In experiments on MgO (Fm-3m), the electron affinity is 1.2 eV. r²SCAN gives the (110) surface of MgO [Fm-3m] (7.5 Å film) a conduction band minimum below the vacuum level of 2.41 eV.